Simulation summary

r2SCAN meta-GGA gives trigonal FeRhAl₂ in P-3m1 a formation energy of -0.58 eV/atom.

r2SCAN meta-GGA predicts that Ti2FeCoSi in Cm has a formation energy of -0.49 eV/atom.

r2SCAN meta-GGA gives hexagonal MnPd₅ in P6/mmm a formation energy of 0.06 eV/atom.

r2SCAN meta-GGA gives rhombohedral Cd₃IrO₆ in R-3c a formation energy of -0.99 eV/atom.